First-principles data

Calculations on HfSnS$_4$ (space group #156) (-2% (0001) biaxial strain) with PBE0 yield a calculated minimum direct band gap of 3.261 eV. Calculations on Ga$_5$BP$_6$ (space group #8) with HSE06@PBE yield a calculated minimum direct band gap of 2.318 eV.